Simulation summary

formula; case; theory; remark; average initial-state N 1s core-level shift (CLS, binding-energy scale) from pristine bulk for 2 atoms in the shell 2.9 Å from the defect center, lower in value of the shell's 2 environments [eV]; initial-state N 1s core-level binding energy shift relative to the pristine crystal, averaged over 2 atoms at 2.9 Å from the defect center (higher value of 2 inequivalent site types at that distance) [eV]; ΔE_B(N 1s) relative to the perfect crystal (initial state, mean of 2 atoms 3.1 Å from the defect centre) [eV]; initial-state ΔBE(N 1s) vs. defect-free crystal (single atom at r = 3.2 Å from defect center) [eV]; ΔE_B(N 1s) relative to the perfect crystal (initial state, mean of 2 atoms 3.3 Å from the defect centre) [eV]; initial-state ΔBE(N 1s) vs. defect-free crystal (single atom at r = 3.6 Å from defect center) [eV]
beta-silicon nitride; Sb dopant on a N site, charge 0, on the N site with 3 Si at 1.73 to 1.74 Å; r²SCAN; such values missed their lab check; -0.27; -0.08; 0.07; 0.17; 0.17; 0.21